First-principles data

Q: What does r2SCAN+rVV10 shifted to the HSE06 gap give for KZrCl₁₄ (space group P1)?
A: The refractive index at long wavelengths is 1.88, the electronic permittivity is 3.53, the refractive index at 589 nm is 1.94, the birefringence at long wavelengths is 0.463, the birefringence at 589 nm is 0.640 and the onset of direct absorption at 1 per μm is 1.61 eV.

Q: What does r2SCAN+rVV10 shifted to the HSE06 gap give for LiCl₂ (space group P-1)?
A: The refractive index at long wavelengths is 1.81, the electronic permittivity is 3.26, the refractive index at 589 nm is 1.86, the birefringence at long wavelengths is 0.563, the birefringence at 589 nm is 0.655 and the onset of direct absorption at 1 per μm is 4.39 eV.

Q: What does r2SCAN+rVV10 shifted to the HSE06 gap give for AgCuBr₆ (space group P-1)?
A: The refractive index at long wavelengths is 2.82, the electronic permittivity is 7.98, the refractive index at 589 nm is 1.89, the birefringence at long wavelengths is 1.980, the birefringence at 589 nm is 1.833 and the onset of direct absorption at 1 per μm is 1.22 eV.

Task: estimate the r2SCAN+rVV10 shifted to the HSE06 gap result for C₆H₁₂BO₄N₂Br (space group P1).
Answer: refractive index at long wavelengths 1.59, electronic permittivity 2.52, refractive index at 589 nm 1.60, birefringence at long wavelengths 0.124, birefringence at 589 nm 0.132 and Abbe number 48

Q: What does r2SCAN+rVV10 shifted to the HSE06 gap give for Ba₂Ag₂US₅ (space group C2/m)?
A: The refractive index at long wavelengths is 2.39, the electronic permittivity is 5.73, the refractive index at 589 nm is 2.60, the birefringence at long wavelengths is 0.128, the birefringence at 589 nm is 0.327 and the onset of direct absorption at 1 per μm is 2.23 eV.

Q: What does r2SCAN+rVV10 shifted to the HSE06 gap give for C₁₁H₁₆BNO₄ (space group P2₁)?
A: The refractive index at long wavelengths is 1.66, the electronic permittivity is 2.75, the refractive index at 589 nm is 1.69, the birefringence at long wavelengths is 0.133, the birefringence at 589 nm is 0.147 and the Abbe number is 33.

Task: estimate the r2SCAN+rVV10 shifted to the HSE06 gap result for C₁₃H₁₀Ag₃As₂NO₅ (space group P-1).
Answer: refractive index at long wavelengths 1.86, electronic permittivity 3.44, refractive index at 589 nm 1.90, birefringence at long wavelengths 0.115, birefringence at 589 nm 0.125 and Abbe number 25

Q: What does r2SCAN shifted to the HSE06 gap give for TlCd2InF8 (space group P2/m)?
A: The refractive index at long wavelengths is 1.65, the electronic permittivity is 2.72, the refractive index at 589 nm is 1.69, the birefringence at long wavelengths is 0.041, the birefringence at 589 nm is 0.050 and the Abbe number is 24.

Q: What does r2SCAN+rVV10 shifted to the HSE06 gap give for SrCuSbSe₃ (space group P2₁/m)?
A: The refractive index at long wavelengths is 3.11, the electronic permittivity is 9.64, the refractive index at 589 nm is 3.72, the birefringence at long wavelengths is 0.136, the birefringence at 589 nm is 0.372 and the onset of direct absorption at 1 per μm is 1.89 eV.

Task: estimate the r2SCAN shifted to the HSE06 gap result for In₂GeS₄ (space group C2/m).
Answer: refractive index at long wavelengths 3.09, electronic permittivity 9.52, refractive index at 589 nm 3.67, birefringence at long wavelengths 0.305, birefringence at 589 nm 0.725 and onset of direct absorption at 1 per μm 1.85 eV

Q: What does r2SCAN+rVV10 shifted to the HSE06 gap give for Cs2SnI5Br (space group I4mm)?
A: The refractive index at long wavelengths is 2.14, the electronic permittivity is 4.60, the refractive index at 589 nm is 2.21, the birefringence at long wavelengths is 0.048, the birefringence at 589 nm is 0.092 and the onset of direct absorption at 1 per μm is 1.38 eV.

When S (Fddd) is measured, the refractive index is 2.038 (native sulphur). When S (α, orthorhombic, Fddd) is measured, the size of the birefringence is 0.288 (at 589 nm).
Q: What does r2SCAN+rVV10 shifted to the HSE06 gap give for S (space group C2)?
A: The refractive index at long wavelengths is 2.30, the electronic permittivity is 5.28, the refractive index at 589 nm is 2.44, the birefringence at long wavelengths is 0.635, the birefringence at 589 nm is 0.789 and the Abbe number is 11.

Q: What does r2SCAN+rVV10 shifted to the HSE06 gap give for Cs₂AgErCl₆ (space group Fm-3m) (remark: 4f levels left out)?
A: The refractive index at long wavelengths is 1.75, the electronic permittivity is 3.05, the refractive index at 589 nm is 1.77, the Abbe number is 43, the onset of direct absorption at 1 per μm is 5.87 eV and the calculated onset above band gap is 0.55 eV.

Task: estimate the r2SCAN+rVV10 shifted to the HSE06 gap result for C₄H₆O₂S₂ (space group P-1).
Answer: refractive index at long wavelengths 1.80, electronic permittivity 3.24, refractive index at 589 nm 1.84, birefringence at long wavelengths 0.200, birefringence at 589 nm 0.227 and Abbe number 29

Task: estimate the r2SCAN+rVV10 shifted to the HSE06 gap result for Na2Au2UTe4 (space group C2/m).
Answer: refractive index at long wavelengths 3.21, electronic permittivity 10.3, refractive index at 589 nm 3.37, birefringence at long wavelengths 0.279, birefringence at 589 nm 0.343 and onset of direct absorption at 1 per μm 0.99 eV

Task: estimate the r2SCAN shifted to the HSE06 gap result for K₂SeBr₂F₄ (space group I4/mmm).
Answer: refractive index at long wavelengths 2.03, electronic permittivity 4.14, refractive index at 589 nm 2.42, birefringence at long wavelengths 0.896, birefringence at 589 nm 1.689 and onset of direct absorption at 1 per μm 2.64 eV

Q: What does r2SCAN+U+rVV10 shifted to the HSE06 gap give for LiFeBr₃ (space group Ama2)?
A: The refractive index at long wavelengths is 1.93, the electronic permittivity is 3.74, the refractive index at 589 nm is 1.99, the birefringence at long wavelengths is 0.025, the birefringence at 589 nm is 0.028 and the Abbe number is 24.

Q: What does r2SCAN+U shifted to the HSE06 gap give for Na₆NiCl₈ (space group Fm-3m)?
A: The refractive index at long wavelengths is 1.60, the electronic permittivity is 2.58, the refractive index at 589 nm is 1.62, the Abbe number is 44, the onset of direct absorption at 1 per μm is 4.82 eV and the calculated onset above band gap is 0.18 eV.

Task: estimate the r2SCAN+rVV10 shifted to the HSE06 gap result for C18H18N2S2 (space group Cc).
Answer: refractive index at long wavelengths 1.84, electronic permittivity 3.39, refractive index at 589 nm 1.90, birefringence at long wavelengths 0.164, birefringence at 589 nm 0.184 and Abbe number 19

Task: estimate the r2SCAN shifted to the HSE06 gap result for Ba5Nb2O10 (space group Cmc21).
Answer: refractive index at long wavelengths 2.00, electronic permittivity 4.02, refractive index at 589 nm 2.05, birefringence at long wavelengths 0.021, birefringence at 589 nm 0.023 and Abbe number 31

Task: estimate the r2SCAN+rVV10 shifted to the HSE06 gap result for Ba₂YTaS₆ (space group R-3m).
Answer: refractive index at long wavelengths 2.76, electronic permittivity 7.61, refractive index at 589 nm 3.57, birefringence at long wavelengths 0.010, birefringence at 589 nm 0.128 and onset of direct absorption at 1 per μm 1.44 eV

Task: estimate the r2SCAN+rVV10 shifted to the HSE06 gap result for C₁₀H₄O₄Pb (space group P-1).
Answer: refractive index at long wavelengths 1.92, electronic permittivity 3.68, refractive index at 589 nm 1.99, birefringence at long wavelengths 0.482, birefringence at 589 nm 0.550 and Abbe number 17

Q: What does r2SCAN+U shifted to the HSE06 gap give for NaCaUCl₆ (space group P-31c)?
A: The refractive index at long wavelengths is 1.71, the electronic permittivity is 2.92, the refractive index at 589 nm is 1.75, the birefringence at long wavelengths is 0.036, the birefringence at 589 nm is 0.042 and the Abbe number is 20.

Task: estimate the r2SCAN shifted to the HSE06 gap result for K₃Al₂(AsO₄)₃ (space group Pna2₁).
Answer: refractive index at long wavelengths 1.55, electronic permittivity 2.40, refractive index at 589 nm 1.56, birefringence at long wavelengths 0.007, birefringence at 589 nm 0.008 and Abbe number 59